At the DFT (PBE) level, the (11-20) facet of Ga2Al2P3As [R3m] (5.9-Å-thick slab) shows an E_vac − E_VBM of 5.5 eV.

According to PBE0@PBE, the (11-20) facet of BaHgO2 [R-3m] (6.3-Å-thick slab) has an E_vac − E_VBM of 5.6 eV.